DFT results

At the DFT-PBEsol level, Li2CaSiO4 [Pc, No. 7] shows a maximum thickness-shear electromechanical coupling coefficient k² of 35.8 %, a highest e31,f of a substrate-clamped film of 1.33 C/m2 and a maximum energy harvesting figure of merit e31,f²/ε of 19.0 GPa. According to DFT-r2SCAN, Sr4Ga3Al3O12Te [P-43n, No. 218] has a maximum thickness-shear electromechanical coupling coefficient k² of 4.7 %, a highest e31,f of a substrate-clamped film of 0.46 C/m2 and a maximum energy harvesting figure of merit e31,f²/ε of 2.2 GPa.